First-principles data

| crystal | symmetry | case | functional | result |
|---|---|---|---|---|
| KAgF5 | C2/m, No. 12 | - | PBEsol | mean density of states in a window of roughly ±0.2 eV centred on EF 0.075 states/eV per atom; modulus of rigidity (Hill average) 12.33 GPa; Young's modulus E in the Hill approximation 30.15 GPa; VRH Poisson's ratio 0.222; polycrystalline longitudinal sound velocity 3.048 km s⁻¹; aggregate shear-wave velocity VS 1.821 km s⁻¹ |
| Ti2TaGe | P4/mmm, No. 123 | (110) face, 11.7 Å film | MGGAC | mean density of states in a window of roughly ±0.2 eV centred on EF 0.795 states/eV per atom |